When Pd substituting for Y in M-YTaO4 [C2/c] (1 in 4) is calculated with PBEsol+SOC, the net spin moment of the cell is 0.991 μB, the largest spin moment on one atom is 0.561 μB and the largest orbital moment on one atom, in size is 0.059 μB. We ran r2SCAN on Rh-site Mn (Mn$_\text{Rh}$) in KRhSe$_{2}$ [R3m] (dopant: Mn, 14.3%) and found that its net spin moment of the cell is 4 μB and its largest spin moment on one atom is 4.089 μB. We ran MS1 on Cl-site S (S$_\text{Cl}$) in Rb$_{2}$AgCoCl$_{6}$ [Fm$\bar{3}$m] (1 in every 24 substituted) (remark: doubtful: the run may have ended in a false, metastable or unconverged electronic or spin state) and found that its net spin moment of the cell is 9 μB and its largest spin moment on one atom is 2.299 μB. When a neutral N vacancy (next to 3 Al and 1 In) in ScInAl2N4 [P3m1] (32-atom cell) is calculated with r2SCAN (remark: doubtful), the net spin moment of the cell is 0.218 μB and the largest spin moment on one atom is 0.011 μB. When Ba-site Y (Y$_\text{Ba}$) (10-fold site) in Ba$_{4}$OBr$_{6}$ [P6$_{3}$mc] (1 in every 16 substituted) is calculated with r2SCAN+rVV10, the net spin moment of the cell is 1 μB and the largest spin moment on one atom is 0.131 μB. When a neutral vacant S site (Va$_\text{S}$) (site 5 of 5) in Hf$_{3}$ZrS$_{5}$Se$_{3}$ [P3m1] (36 atoms/cell) is calculated with r2SCAN+D3(BJ) (remark: doubtful: the moment doesn't fit the electron count, so bands are partly filled on this k-mesh), the net spin moment of the cell is 1.83 μB and the largest spin moment on one atom is 0.263 μB. We ran PBEsol on Hg-site Ag (Ag$_\text{Hg}$) in Na$_{2}$HgSnSe$_{4}$ [I$\bar{4}$] (1 in every 4 substituted) and found that its net spin moment of the cell is 1 μB and its largest spin moment on one atom is 0.183 μB. We ran rVV10 on a neutral vacant Br site (Va$_\text{Br}$) in SnClBr [Pnma] (24 atoms/cell) and found that its net spin moment of the cell is 1 μB and its largest spin moment on one atom is 0.148 μB.